DFT results

At the PBEsol+D3 level, BeZnSe2 (P-4m2) shows a total energy with respect to the Pmn21 structure of 7.42 meV per atom.